Simulation summary

[r²SCAN] O-site Cl dopant in amorphous InGaZnO (In/Ga/Zn = 3/1/1), at the oxygen site bound to gallium at 1.85 and 1.95 Å and to indium at 2.16 Å before defect formation (remark: a learned potential made the glass; not checked against measurements; one site in one model): Fermi level, counted upwards from the conduction band minimum, at which the ion takes two electrons and parts into a neutral O vacancy and a distant ion (charge +1) = 1.34 eV
[PBE0-D3(BJ)/SMD//B3LYP-D4] the aqueous cleavage of the Si-O bond of Si(CH=CH2)(CH3)2-OSiH3 (a cluster model of a silylated oxide or low-k film) by acid hydrolysis with H3O⁺, 3 further explicit waters, etchant at 1 mol/L, direct path with no adduct (remark: this method missed its lab check; probably too high, as the hydronium must stay beside the bond): Gibbs free energy barrier at 25 °C (largest rise from the reactants or any preceding minimum) = 95.0 kJ mol⁻¹, common logarithm of the transition-state theory (TST) rate per bond per second in 1 molar etchant at 25 °C = -3.9
[HSE] polar orthorhombic hafnium oxide in Pca21, strontium–strontium complex (Sr_Hf–Sr_Hf), charge 0, spin 1, about C1 symmetry, nucleus: O with 1 O at 2.07 Å and 4 Hf at 2.16 to 2.27 Å, 2.07 Å from the atom with the most spin (remark: the electron may be partly the host's own): oxygen-17 hyperfine interaction tensor eigenvalue closest to zero = -11.6 MHz, ¹⁷O A-tensor eigenvalue of intermediate magnitude = -11.7 MHz, principal component of A(¹⁷O) with the largest absolute value = -95.5 MHz, core-polarization contribution to the ¹⁷O isotropic hyperfine coupling constant = 23.7 MHz
[r²SCAN] tetragonal SrTiO3 in I4/mcm, Os on Ti's site, net spin 3 μB at charge +1 and 2 μB at charge 0 (remark: depends on the cell's size; may include a distortion of the host itself; such energies were too low in their lab check): vertical optical transition energy for electron ionization at q = 0 = 1.04 eV, vertical emission energy for radiative capture of a hole by the defect in charge state 0 = 1.27 eV
[PBE0-D3(BJ)//ωB97X-D3(BJ)] the gas-phase dissociative electron attachment e⁻ + TeMe(NEt2) → Te(NEt2)⁻ + CH3 (remark: not checked against measurements): thermochemical threshold E_th(0 K) = 0.43 eV
[HSE] Mg3CdTe4 in P-43m, tantalum substituting for magnesium, alloy with an ordered atomic arrangement: zero-phonon line energy E_ZPL for capture of an electron by the defect with charge +2 = 2.08 eV, reorganisation energy λ for electron capture by a centre of charge +2 = 0.27 eV, mean energy of the phonons coupled to electron capture by a center of charge +2 = 24 meV, lower limit of the Huang-Rhys parameter for electron capture at q = +2 = 11.4, classical electron capture barrier ΔE_b (initial charge +2) = 3.05 eV, PL peak position for radiative electron capture by the +2 charge state = 1.81 eV
[rev-vdW-DF2] MoO2(acac)2 adsorbed on Mo(321) precovered with 1.2 acac per nm², 1.67 nm² cell, acac: acetylacetonate: net charge of the adsorbed species by Bader analysis = -3.42 e, ΔΦ (after minus before adsorption) = -0.84 eV, largest harmonic frequency of the adsorbed species = 3099 1/cm
[harmonic transition-state theory on optB88-vdW//rev-vdW-DF2] the reaction Ru(cymene)(chd)* → Ru(cyclo[C(CH(CH2)(CH3))CHCHC(CH3)CHCH])(chd)* + H* on Ru(10-15) precovered with 11.8 H per nm², 1.69 nm² cell, chd: 1,3-cyclohexadiene, cymene: p-cymene (remark: the same calculation in rev-vdW-DF2 missed its lab check on clean surfaces' barriers; an adsorbate's ring lies on the surface, and has nearly left its metal; an adsorbed state may be short-lived; it may split as it lands; the barrier may be far too high, as the path may not begin at the reactant's lowest pose; may be too fast, as any rise to the separated fragments isn't counted): log10 k_fwd (s⁻¹) at 200 °C = 0.0, log10 k_fwd (s⁻¹) at 300 °C = 2.1, log10 k_fwd (s⁻¹) at 400 °C = 3.5
[r²SCAN on r²SCAN+rVV10 geometries] GeS2 glass, reaction Ge-S + HCl → Ge-Cl + H-S of one molecule with one Ge-S bond, breaking one 2.34 Å bond, chosen for its low saddle-point energy, between an attacked Ge with 2 S ligands and a leaving S linking 2 Ge at an angle of 83° (remark: the same calculation in r2SCAN+rVV10 missed its lab check on reaction energies; a learned potential made the glass): E(product) − E(empty glass) − E(free molecule) = -0.42 eV
[r²SCAN] Si2N2O (disilicon dinitride oxide), N recoil, sinoite structure, c < b < a, PKA bonded to 3 Si, 200-atom supercell, 0 K, recoil along [-0.36 -1 0.1], 69° from the direction to a bonded neighbor, impact parameter 0.2 Å with the O atom 4.1 Å ahead, single trajectory, PKA energy 17.2 eV (remark: not checked against measurements): stored energy of the relaxed damage = 9.94 eV
[HSE06//r²SCAN+rVV10] (100) surface of Si0.5Ge0.5, reconstructed p(2×2) with buckled dimers and initially bare, after adsorbing 6.5 O per square nanometre, lateral cell area of 1.23 nm² (remark: a rebuilt layer, which a real surface needn't reach; one random arrangement of the alloy; r2SCAN+rVV10 missed its lab check on level shifts): HOMO level of the slab's upper half relative to vacuum = -4.72 eV, E_CBM − E_vac for the slab's top half = -3.71 eV
[PBEsol on HSE06 geometries] amorphous HfO2 on amorphous InGa3Zn2O8, model's only O atom bonded to three Hf and one Ga in the amorphous HfO2 in a stack (remark: atoms' shifts narrowly missed their lab check; one small model of the interface): initial-state O 1s binding energy minus the mean value inside amorphous HfO2 = 0.72 eV
[r²SCAN] amorphous oxide with a metal composition of In:Ga:Zn = 2:3:1, Ga atom (bonded to 4 O at 1.84 to 1.91 Å), pristine, quenched model 8 (remark: such values missed their lab check; a learned potential made the glass): ⁷¹Ga C_Q = 11.5 MHz, electric-field-gradient (EFG) asymmetry η = 0.84
[HSE] α-alumina, zirconium–lanthanum complex (Zr_Al–La_Al), charge +2, spin 1/2, about C1 symmetry, nucleus: La with 11 O at 2.13 to 3.07 Å, part of the defect, 4.13 Å from the atom with the most spin (remark: the isotropic part lacks core polarization): ¹³⁹La Fermi contact hyperfine coupling = 44.5 MHz, ¹³⁹La dipolar hyperfine term A_dip (A∥ = A_iso + 2A_dip) = 48.0 MHz
[LAK on r²SCAN geometries] amorphous In-Zn-O with In:Zn = 2:1, O atom (bonded to 4 In; 3.87 Å from the defect) at an O vacancy holding one H (charge +1; as H on metal; the missing O was bonded to 3 In; nearest metals In at 2.0 Å, In at 2.3 Å, In at 2.4 Å, In at 3.1 Å and In at 3.2 Å) (remark: such values missed their lab check; a learned potential made the glass; the structure isn't a minimum in HSE06): NQCC C_Q for ¹⁷O = 2.54 MHz
[PBEsol on HSE06 geometries] alpha-quartz silica, copper–sulfur complex (Cu_i–S_O), charge 0, spin 1/2, about C1 symmetry, nucleus: Si with 3 O at 1.63 to 1.66 Å, 1 Cu at 2.26 Å and 1 S at 2.42 Å, 2.26 Å from the atom with the most spin (remark: this charge is never the stable one): Voronoi atomic spin population ρ = 0.161 electrons
[HSE06 ΔSCF] Al0.25Ga0.75N(0001) with an overlayer of Al2O3, O atom (bonded to 3 Al at 1.78 to 1.90 Å; 2.3 Å from the defect's centre; 3.3 Å into the amorphous Al2O3 from the interface at the N face (000-1) of Al0.25Ga0.75N) at an O vacancy (charge 0; 1.7 Å into the amorphous Al2O3 from the interface at the N face (000-1) of Al0.25Ga0.75N) in a stack (remark: atoms' shifts narrowly missed their lab check; one small model of the interface; the glass has partly ordered; atoms move off their sites; a bond of the stack has broken): ΔBE(O 1s) vs. the interior mean of defect-free amorphous Al2O3 = 0.37 eV
[LC-ωPBE-D3(BJ)/SMD//B3LYP-D4 with no outer waters] the aqueous conversion of [Pb(C3H3O4)(H2O)3]⁺ (roughly square pyramidal, singlet, ligand bound by 2 carboxyl O, protonated at carboxyl O) to [Pb(C3H3O4)(H2O)2]⁺ (seesaw, singlet, ligand bound by 2 carboxyl O, protonated at carboxyl O), balanced by liquid water; ligand, in any protonation state: malonate (remark: not checked against measurements): standard ΔG at 25 °C = -3.3 kJ mol⁻¹
[r²SCAN] amorphous In-Zn-O with In:Zn = 5:1, O atom (bonded to 4 In at 2.08 to 2.50 Å), pristine, quenched model 6 (remark: such values missed their lab check; a learned potential made the glass): NQCC C_Q for ¹⁷O = 3.47 MHz, electric-field-gradient (EFG) asymmetry η = 0.76
[LAK on r²SCAN geometries] amorphous Ga-Zn-O with Ga:Zn = 1:2, O atom (bonded to 1 Ga and 2 Zn; to 1 Ga and 3 Zn without the defect; 2.17 Å from the defect) at an O vacancy (charge +2; the missing O was bonded to 1 Ga and 3 Zn; nearest metals Ga at 2.1 Å, Zn at 2.4 Å, Zn at 2.4 Å, Zn at 2.6 Å and Zn at 3.3 Å) (remark: such values missed their lab check; a learned potential made the glass; includes a lasting rearrangement of the glass): NQCC C_Q for ¹⁷O = 4.43 MHz
[r²SCAN] Ca2Pt2Cd in Immm (remark: not checked against measurements): PDOS_Ca-s(E_F)/ΣPDOS(E_F) = 29 %, Ca-p fraction of the projected DOS at the Fermi energy = 5 %, percentage Ca d character of the projected density of states at the Fermi level = 13 %, PDOS_Pt-s(E_F)/ΣPDOS(E_F) = 9 %, Pt-p fraction of the projected DOS at the Fermi energy = 11 %, percentage Pt d character of the projected density of states at the Fermi level = 18 %
[HSE] wurtzite aluminum nitride in P63mc, zirconium–gallium complex (Zr_Al–Ga_Al), charge 0, spin 1/2, about Cs symmetry, nucleus: Zr with 5 N at 2.06 to 2.72 Å, part of the defect and with the most spin (remark: hardly checked against measurements for such a metal; the orbital term is left out, and may be large; the isotropic part lacks core polarization): axial hyperfine parameter b of ⁹¹Zr (defined by A∥ = a + 2b) = 18.1 MHz
[rev-vdW-DF2] SiH2Cl adsorbed on the Cl-precovered (6.9 nm⁻²), Ni/Si-terminated NiSi(111) surface, simulation cell of 1.16 nm² in the surface plane: net charge of the adsorbed species by Bader analysis = 0.09 e, ΔΦ (after minus before adsorption) = -0.07 eV, largest harmonic frequency of the adsorbed species = 2188 1/cm
[r²SCAN on HSE06 geometries] diamond (carbon), nitrogen–germanium complex (N_C–Ge_C), Q = 0, S = 1/2, point group ~Cs: total spin-up minus spin-down population of the C atoms = 0.82 electrons, total spin-up minus spin-down population of the Ge atoms = 0.00 electrons, total spin-up minus spin-down population of the N atoms = 0.18 electrons